In2AlNP2 in P3m1, (11-20) surface, 3.8 Å film; r²SCAN; average nearest-neighbor distance ⟨dNN⟩ 2.178 angstrom; vertical distance between the film's topmost and bottommost nuclei 2.878 angstrom; shortest interatomic distance 2.060 angstrom
IrRh5, (100) film, about 13 Å thick ({111} on the underlying cubic axes), with Pt for the outermost Rh; GGA-PBE; average nearest-neighbor distance ⟨dNN⟩ 2.680 angstrom; thickness between the outermost atoms 11.22 angstrom; separation between a replacement atom and the closest atom in the rest of the thin film 2.789 angstrom
rock-salt NbC, (001) facet, 8.9 Å thick film; GGA-PBEsol; average nearest-neighbor distance ⟨dNN⟩ 2.130 angstrom; vertical distance between the film's topmost and bottommost nuclei 6.742 angstrom; shortest interatomic distance 2.037 angstrom
Sn4Cu3Au in No. 164, (10-10) facet, 3.7 Å thick film; GGA-PBE; average nearest-neighbor distance ⟨dNN⟩ 2.614 angstrom; vertical distance between the film's topmost and bottommost nuclei 2.160 angstrom; shortest interatomic distance 2.561 angstrom